DFT results

crystal  symmetry  case  method  remark  result
MnNi  P4/mmm, No. 123  -  r2SCAN meta-GGA  doubtful  DOS within ~0.4 eV of E_F 0.666 states/eV per atom
Ti3C2Ge  P63/mmc  -3% uniaxial strain along [1-100]  WC  -  DOS within ~0.4 eV of E_F 0.312 states/eV per atom
NiPtAg2Au4  P4/mmm  -  r2SCAN meta-GGA  -  DOS within ~0.4 eV of E_F 0.457 states/eV per atom
Sn5Cu6  C2/c, No. 15  +3% (001) biaxial strain, out-of-plane dimension fixed  DFT-LDA  -  DOS within ~0.4 eV of E_F 0.338 states/eV per atom; E_strain 21.70 meV/atom; mean in-plane stress (negative in compression) 6.325 GPa
Nb5TaP6  R32, No. 155  P = 3 GPa  BLYP  -  DOS within ~0.4 eV of E_F 0.357 states/eV per atom
Ni2CoRuSi8  Cm, No. 8  applied [100]–[010] shear of +1.8%  DFT (PBE)  -  DOS within ~0.4 eV of E_F 0.290 states/eV per atom; E_strain 0.587 meV/atom; shearing stress (τ) 0.771 GPa
PdMnSbBi  P3m1, No. 156  +1.5% (0001) biaxial strain  DFT (PBE)  -  DOS within ~0.4 eV of E_F 0.567 states/eV per atom; largest local magnetic moment (spin contribution) 3.994 Bohr magnetons
MoCrB4  P6/mmm  -  WC  -  DOS within ~0.4 eV of E_F 0.470 states/eV per atom; largest local magnetic moment (spin contribution) 1.882 Bohr magnetons
ordered W0.5Mo0.5Al5  P312, No. 149  ε_[1-100] = +0.75%, uniaxial  optB88-vdW  -  DOS within ~0.4 eV of E_F 0.181 states/eV per atom
AlB5P6  P-62m, No. 189  P = 6 GPa  DFT (PBE)  doubtful  DOS within ~0.4 eV of E_F 0.117 states/eV per atom
Hf8C5  R-3m  -1% biaxial strain in the (0001) plane  DFT-LDA  -  DOS within ~0.4 eV of E_F 0.424 states/eV per atom
Fe4C  Pm-3m, No. 221  ferromagnetic order  DFT (PBE)  -  DOS within ~0.4 eV of E_F 0.996 states/eV per atom; spin polarization P close to the Fermi level -48.68 %; largest local magnetic moment (spin contribution) 3.029 Bohr magnetons